First-principles data

FO₂V in Cc | r2SCAN+rVV10 | atomic volume 11.6 Å3/atom
GdO₂₈Sn₂TaV₈ in P1̄ | r2SCANh (remark: the magnetic order is undecided) | net magnetic moment μ 0.17 Bohr magnetons per atom
CaO₅Si₂ in Pnma | HSE06 | computed band gap 6.49 eV
Ba₂KSi in Cmcm | r2SCAN+rVV10 | atomic volume 52.1 Å3/atom
AlBaO₆PrTi in P4mm | r2SCAN | elastic shear modulus 122 GPa | Young's modulus 303 GPa
SrZnOS in P63mc | the study of doping limits (r2SCAN+rVV10, against HSE06's band edges) | Fermi-level limit for hole doping, measured upward from the top of the valence band 0.93 eV | n-type doping limit below the CBM 0.14 eV
Ba₄Sb₂Te in Cc | r2SCAN+rVV10 | volumetric mass density 5.37 g/cm³ | ΔE vs. competing phases -47 meV/atom | cohesive energy per atom 4.01 eV atom⁻¹
Bi2In4S9 in P21/m | HSE06+D3 | computed direct gap Eg^dir 2.62 eV | computed fundamental gap including spin–orbit effects 2.24 eV | volumetric mass density 5.76 g/cm³ | ΔE vs. competing phases 0 meV/atom